crystal	system	theory	enthalpy of mixing from the two-dimensional end members YCI and YCBr of the same structure type [meV per atom]
Br3 C4 I1 Y4	sheet	PET-MAD-S 1.6 (machine-learned potential)	1.105